Simulation summary

When Pt substituting for Au (site 4 of 4) in CaAu4Al8Si in P4mm (1 in 8) is calculated with r2SCAN meta-GGA, the mean density of states in a window of roughly ±0.4 eV centred on EF is 0.276 states/eV per atom.

When a Mn-on-Ti substitution (Mn_Ti) in tetragonal MgTi₂O₄ in I4₁/amd (1 out of 8) is calculated with HSE06 hybrid DFT (remark: doubtful: the cell isn't fully relaxed), the energy of substitution is 1.53 eV.

We ran r2SCAN+SOC on the (001) surface of monoclinic ordered WGe₀.₅Si₁.₅ in P2₁/m (7.9 Å thick layer) and found that its surface energy γ is 2.32 J/m².

When a Pt-on-Rh substitution (Pt_Rh) in rhombohedral Mg₂RhBiO₆ in R3 (1 out of 4) is calculated with r2SCAN+rVV10 (remark: doubtful: it includes the strain energy of another functional's geometry), the energy of substitution is 1.07 eV.

We ran SevenNet-0 (machine-learned potential) on tetragonal ZrHf₂Ta₂Co in I4̄m2 (remark: doubtful: it relaxed to a cell whose proportions differ from the given one's by over 8%) and found that its average volume per atom is 19.1 A^3/atom.

We ran r2SCAN meta-GGA on Mg2Ge2SbAs2P in C2 and found that its bulk modulus K is 58 GPa.

We ran DFT (PBEsol) on the (100) surface of Tb2B2C3 in Cmmm (5.0 Å film) and found that its ⟨dNN⟩ is 1.727 Å, its extent of the slab's atomic coordinates along the surface normal is 3.433 Å and its closest atom–atom distance is 1.333 Å.

We ran r2SCAN+D3(BJ) on a two-dimensional (2D) nanosheet of monoclinic ordered W₀.₆Mo₀.₄SSe in Cm (number of layers: 2) (remark: doubtful) and found that its IP is 5.22 eV.